Computed values

At the r²SCAN-D4//ωB97X-D3(BJ) level, the MoCl5···PH3 precursor complex on the gas-phase protolysis pathway to Mo(PH2)Cl4 + HCl (S = 1/2) (remark: not checked against measurements) shows a relative enthalpy ΔH at 298 K (isolated reactants taken as zero) of -57.3 kJ mol⁻¹.
According to r²SCAN+rVV10, the etch step CH3F(g) → CH3 (on 1 Ru) + F (on 1 Ru) (CH3F breaking its C-F bond) on RuO2 (110) surface, no adsorbates (1.18 nm² surface cell) (remark: not checked against measurements; r2SCAN+rVV10's magnetism here may be an artefact) has an activation barrier relative to the adsorbed state of 1.41 eV, a saddle-point energy relative to the separated reactants of 0.48 eV and a transition-state energy relative to the final state, ETS − EFS of 1.45 eV.
At the HSE06 level, the Y_Ti defect in tetragonal BaTiO3 (using elemental reference phases for the atomic chemical potentials) (remark: the perfect host is probably unstable at 0 K; a hybrid suits this metal reservoir poorly; not checked against measurements) shows a defect formation energy of the +1 charge state for EF at the valence band edge of 1.59 eV.
At the transition-state theory on r²SCAN+rVV10 level, the reaction N-SiH2(NEt2)* + N2H4 → N-SiH2(NHNH2)* + HNEt2 (co-reactant's ligand exchange; following N-H* + SiH2(NEt2)2 → N-SiH2(NEt2)* + HNEt2; the grafted Si is bonded to one NH of the surface) on β-Si3N4(0001) surface with 6.0 NH2/nm² and 6.0 NH/nm² (1.50 nm² supercell) (remark: this method missed its lab check on barriers) shows a log10 of the rate constant (s⁻¹) for reaction from the adsorbed state at 300 °C of 0.0 and a log10 of the rate constant (s⁻¹) for reaction from the adsorbed state at 400 °C of 1.8.
At the r2SCAN level, nickel at the coincidence-lattice interface of rhodium (111) with the nitrogen-terminated (111) face of TiN (one solute atom per 1.00 nm², with TiN strained -0.4% and -0.4% to fit a 16:13 surface-cell match at 13.9° rotation) (remark: not checked against measurements; an idealized interface, with no sites tried inside the TiN) shows a lowest segregation energy, referenced to a substitutional site in bulk Rh (negative values favour segregation) of -0.42 eV.
At the DLPNO-CCSD(T)/CBS//B3LYP-D4 plus ωB97M-V/SMD solvation level, the reaction between H2O2 and In(OH)2(OInCl2(H2O))(H2O) in water yielding InCl2(OOH)(H2O) and In(OH)3(H2O) (1 M undissociated species in pure water, implicit solvent only) (remark: checked against only a few measurements) shows a Gibbs free energy of reaction at 25 °C of 48.7 kJ mol⁻¹.
At the HSE06-D3(BJ)//r²SCAN+rVV10 with a ωB97M-V cluster correction level, the reaction Ga-O-H* + Zr(NMe2)4 → Ga-O-Zr(NMe2)3* + HNMe2 (next cycle's ligand exchange; following O-H* + GaMe3 → O-GaMe2* + CH4 and then O-GaMe2* + H2O → O-GaMe(OH)* + CH4 and then O-GaMe(OH)* + H2O → O-Ga(OH)2* + CH4; the grafted Ga is bonded to one O and one OH of the surface) on α-cristobalite SiO2(101) slab with 4.9 single Si–OH groups per square nanometer of surface (1.63 nm² supercell) (remark: r2SCAN+rVV10 missed its lab check on barriers; a lower path may exist; other bonds change too; the starting surface has a lower form) shows an energy barrier relative to the adsorbed reactants of 0.75 eV, a saddle-point energy relative to the reactant asymptote of -1.82 eV, a reverse barrier from the adsorbed products of 1.45 eV and an overall barrier for reaction and desorption, taken as the largest uphill energy difference from any earlier to any later state of 1.85 eV.
According to rev-vdW-DF2 on r²SCAN+rVV10 geometries, one Ga atom on free-standing monolayer 1H-MoTe2 with O in place of one Te of the upper face (remark: the same calculation in r2SCAN+rVV10 missed its lab check) has an adsorption energy at the most stable site, relative to the isolated atom (positive = bound) of 1.96 eV, a saddle-point energy for passing through, measured from the free-atom limit of 0.77 eV, an energy of the lowest-energy site referenced to the adatom on the pristine sheet of -0.72 eV and a ΔETS for passing through the sheet (ref. adatom on pristine sheet) of 2.01 eV.
According to r2SCAN, Tc on Si's site in diamond cubic Si [Fd-3m] (net spin 1 μB at charge 0 and 0 μB at charge -1) has a generalized coordinate change ΔQ, charge states 0/-1 of 0.60 amu^½ Å and a maximum ionic displacement between the 0 and -1 charge states of 0.04 Å.
According to rev-vdW-DF2, an ordered monolayer of the thiol C6H5F9S (R-SH → RS* + H*, R = 1H,1H,2H,2H-perfluorohexyl, H* on a surface anion) on bare GaN(10-10) (3.04 molecules per nm², 1 per cell) (remark: this kind of calculation missed its lab check; such changes were mostly too negative) has a ΔΦ (vacuum level shift, no band bending) of 0.86 eV.
At the RPBE on r²SCAN+rVV10 geometries level, the short-circuited TiN(111)/wz-Al0.67Sc0.33N(0001)/TiN(111) heterostructure with each electrode terminated by its Ti plane (8 cation planes thick, ordered alloy with zigzag chains of the rarer cation, rock-salt TiN strained to fit the film, abrupt single-domain model, with Pt in place of the metal of the electrode's first plane at its top interface, at the bottom electrode) (remark: the same calculation in r2SCAN+rVV10 missed its lab check; the electrode is strained by up to 5.6%; an electrode reconstructed; includes any change in the interface's bonding) shows a ΔΦB for electrons (P away from electrode − P toward electrode) of -0.94 eV.
At the r2SCAN level, an O vacancy holding two H (charge +2) in amorphous indium zinc oxide with an atomic In:Zn ratio of 2:1 (remark: not checked against measurements; a learned potential made the glass; without the cell's charged background, about 0.2 eV higher per unit of positive charge; with the core hole its sign may differ; some sites include a lasting rearrangement of the glass) shows an initial-state O 1s ⟨EB(with defect) − EB(without defect)⟩ over the same non-OH O atoms within 4 Å of the defect (average of 8 sites) of 0.14 eV, a ΔBE(O 1s) (initial state, with defect minus without for the same atoms, mean over non-OH O at r ≤ 4 Å from the defect, min over 8 sites) of 0.04 eV and an initial-state O 1s binding energy shift (averaged over non-hydroxyl O within 4 Å of the defect, relative to the same atoms in the defect-free structure, maximum of 8 sites) of 0.19 eV.
At the RPBE on r²SCAN geometries level, one impact of a neutral 50 eV Ar atom on bare Si0.5Ge0.5(100), with buckled dimers (p(2×2)) (incident at 30° from the normal, on a line that passes 1.60 Å from Ge 1.5 Å below the top and 0.75 Å from Ge 2.9 Å below the top, slab at 0 K, at the moment of the greatest force on the projectile) (remark: not checked against measurements; one trajectory, not a mean) shows a system potential energy measured from that of the unperturbed target and the free projectile of 26.58 eV.
According to rev-vdW-DF2//r²SCAN+rVV10, the ligand transfer O* + SiF4 → O-SiF3* + F*, which hands F to a top Ti atom (originally bonded to 5 O) on pristine rutile TiO2(110) (1.15 nm² surface cell) (remark: not checked against measurements; sensitive to the slab's thickness) has an activation barrier relative to the adsorbed state of 0.41 eV, a saddle-point energy relative to the separated reactants of -0.07 eV, a transition-state energy relative to the final state, ETS − EFS of 1.25 eV and an effective activation energy Ea,eff (largest uphill climb from any state to a later one) of 0.41 eV.
According to LAK on r²SCAN geometries, Zn2SnO4 (P4122) with W on 3.12% of the Zn sites (7.7×10²⁰ cm⁻³) (periodic array of neutral dopants, site beside 6 O, at the undoped r2SCAN lattice, site symmetry 2, no spin-orbit coupling) (remark: not checked against measurements) has an Ω_cell × rms electron–dopant matrix element Mkk′ for k and k′ 0.63 Å⁻¹ apart at 1.11 eV from the band edge of 17 eV Å³.
At the HSE06 on r²SCAN geometries level, an In atom (neighbours O at 2.03, 2.19, 2.32, 2.34 and 2.37 Å; nearest metal Ga at 3.19 Å; 1.83 Å from the defect) at an O vacancy (charge +1; the missing O was bonded to 1 In and 2 Ga; nearest metals Ga at 1.6 Å, In at 1.8 Å, Ga at 2.6 Å, Ga at 3.3 Å and In at 3.4 Å) in amorphous In-Ga oxide (In:Ga = 1:2) (remark: a learned potential made the glass; this form is never the stable one in HSE06) shows a s-projected atomic spin population (PAW sphere) of 0.045 electrons, a p-projected spin density integrated over the atomic PAW sphere of 0.047 electrons and an on-site d spin population (PAW sphere) of 0.012 electrons.
At the r²SCAN+rVV10 level, the reaction Ga(CH3)3(g) + NH2* → NH(Ga(CH3)2)* + CH4(g) (exchange with a surface group; the two bonds swap partners) at a surface Al atom on otherwise clean AlN(10-10) (a neighbouring N bears H, 1.23 nm² cell) (remark: not checked against measurements; includes a rearrangement after desorption; other bonds change too; the reference surface relaxed to a lower form; the surface rearranged as it relaxed) shows an E_des (product) of -0.33 eV.
According to DD-RSH-CAM, the Fe_In defect in ordered In0.25Al0.75As [P-43m] (chemically ordered alloy) (remark: this method missed its lab check) has a highest stable charge state of 0.00 e and a lowest value of q among the stable charge states of -1 e.
According to PBEsol on r²SCAN geometries, Co hopping between interstitial positions in RhSi [Pnma] (short axis b, intermediate axis a, long axis c) (remark: not checked against measurements) has an Em along [010] of 1.88 eV, a migration barrier within the (100) plane of 2.75 eV, a migration barrier in all three dimensions of 2.75 eV and a formation energy of the highest transition state for Co migration, referenced to bulk Co of 3.50 eV.
At the rev-vdW-DF2 level, a parallel bilayer of GaSe-type InS on ZrSe2 in AbC AbbA stacking (sites lettered from the bottom, anions in capitals, strained to a common lattice) (remark: not checked against measurements; sensitive to the choice of valence shells) shows an interlayer distance between facing atomic planes of 2.934 Å.
According to r2SCAN, AlAs (F-43m) with Zn on 6.25% of the Al sites (1.4×10²¹ cm⁻³) (periodic array of neutral dopants, at the undoped r2SCAN lattice) (remark: the same calculation in HSE06 missed its lab check) has an effect of spin-orbit interaction on the optical effective mass m*_opt (pure host, rigid bands, equal hole count) of 22 %.
According to rev-vdW-DF2, the reaction Ni(EtCp)2(g) + 37/2 O2(g) → Ni(s) + 14 CO2(g) + 9 H2O(g) (remark: this method missed its lab check, putting depositions too far uphill) has a ΔE_elec of reaction of -77.09 eV, a free energy of reaction, ΔGr, at 200 °C and a partial pressure of 1 bar for each gas of -78.50 eV, a free energy of reaction, ΔGr, at 300 °C and a partial pressure of 1 bar for each gas of -78.89 eV and a free energy of reaction, ΔGr, at 400 °C and a partial pressure of 1 bar for each gas of -79.28 eV.
According to r2SCAN, an O atom (bonded to 1 Ga and 2 Zn; 2.66 Å from the defect) at an O vacancy holding one H (charge -1; as H on metal; the missing O was bonded to 1 In, 1 Ga and 1 Zn; nearest metals Zn at 1.7 Å, In at 1.9 Å, Ga at 2.3 Å, Ga at 2.6 Å and Ga at 3.1 Å) in amorphous InGaZnO4 (remark: such values missed their lab check; a learned potential made the glass; it may ionize in a larger cell; metals trap two of the electrons, and in HSE06 such forms are almost never as stable as charge +1) has a NQCC C_Q for ¹⁷O of 4.47 MHz and an EFG asymmetry parameter η of 0.85.
At the LDA + Kubo-Greenwood on PBEsol geometries level, randomly placed Ta atoms on Ir sites in Ir [Fm-3m] (2.9 per 100 lattice sites, atoms at rest, averaged over directions) (remark: spin-orbit coupling, which is left out, would probably raise it) shows a ρ0 of 7.7 μΩ-cm and a residual resistivity per unit defect concentration of 2.7 μΩ cm per % of sites.